Calculated properties

formula	space group	system	theory	remark	result
O3-NaRhO2	R-3m	(0001) in-plane biaxial strain of +3%	GGA-PBEsol	-	lowest optical phonon frequency at Γ (imaginary shown as negative) 165.2 cm-1; orientationally averaged electronic relative permittivity εr,∞ 7.344; long-wavelength refractive index n∞ averaged over polarisation directions 2.710
SrPd intermetallic	Cmcm	-	r²SCAN	-	avg. Fermi velocity vF 3.373 10⁵ m/s
Pb3P2As4Cl4	P3m1	-	r²SCAN	doubtful	average DOS within approximately ±0.4 eV of the Fermi level 0.185 states/eV per atom
SiGe	P3m1	-	PBE0	-	calculated smallest direct gap 2.175 eV
InSbTe3	-	sheet, on the lattice of BiSbTe3	GGA-PBE	-	average nearest-neighbor distance ⟨dNN⟩ 3.008 Å; height difference Δz between the highest and lowest atoms 7.125 Å; average distance from the In site to its 6 nearest neighbors 3.077 Å
CsRb3I2Br2	I4/mmm	-	LDA	-	calculated energy gap 3.66 eV
Ga2Al3P2As3	Imm2	(100) in-plane biaxial strain of -3%	GGA-PBE	-	direction-averaged hole mass mh (harmonic mean) 0.238 m0; E_strain 20.00 meV/atom; ⟨σ∥⟩ (tension positive) -4.803 GPa
MgZnAl4O8	F-43m	-	r²SCAN	-	direction-averaged hole mass mh (harmonic mean) 1.121 m0